Simulation summary

formula, space group, functional, incompressibility [GPa]
Hg₂AgPO₄, Pbam, r²SCAN, 70
strontium scandate, Cmcm, r²SCAN, 155